Computed values

AlN [F-43m, #216] (under [100] uniaxial tensile stress) was studied in r2SCAN meta-GGA, where its distance between the Al-N neighbours that the load stretches most (at 0% tensile strain) equals 1.891 Å, its distance between the Al-N neighbours that the load stretches most (at 1% tensile strain) equals 1.893 Å, its distance between the Al-N neighbours that the load stretches most (at 2.5% tensile strain) equals 1.897 Å, its distance between the Al-N neighbours that the load stretches most (at 5% tensile strain) equals 1.904 Å, its distance between the Al-N neighbours that the load stretches most (at 7.5% tensile strain) equals 1.912 Å and its distance between the Al-N neighbours that the load stretches most (at 10% tensile strain) equals 1.923 Å.